clean Co(0001), ordered monolayer of the carboxylic acid C12H25NO2 (R-COOH → RCOO* + ½ H2, R = 11-aminoundecyl), molecular coverage 3.81 nm⁻², 1 per periodic cell by BEEF-vdW on rev-vdW-DF2 geometries (remark: not checked against measurements; uncertain by about 0.2 μB) => Δμ$_{spin}$ of the ferromagnetic slab (coated − uncoated) 0.0 μB per molecule
clean Ni(111), ordered monolayer of the amine C4H11N (R-NH2 → RNH2*, R = butyl), molecular coverage 3.85 nm⁻², 1 per periodic cell by optB88-vdW on rev-vdW-DF2 geometries (remark: not checked against measurements; uncertain by about 0.2 μB) => Δμ$_{spin}$ of the ferromagnetic slab (coated − uncoated) -0.2 μB per molecule